Calculated properties

[r2SCAN+rVV10] Cd3InY4 [R-3m, rhombohedral]: elongation of the crystal's equilibrium form = 1, flatness of the minimum-surface-energy crystal shape = 1, average surface energy of the equilibrium crystal shape = 1.27 J/m², formation energy at a particle size of 5 nm = -0.211 eV/atom, ECS sphericity = 0.96
[r2SCAN meta-GGA] La2LiMoO6 [P21/c, monoclinic] (remark: the magnetic order is undecided): net spin moment = 0.10 Bohr magnetons per atom
[r2SCAN meta-GGA] HfN2Ti2 [Immm, orthorhombic], (105)-oriented surface: surface energy per unit area = 2.20 J/m²
[r2SCAN+rVV10] BaCo2In9 [P6/mmm]: net spin moment = 0.00 Bohr magnetons per atom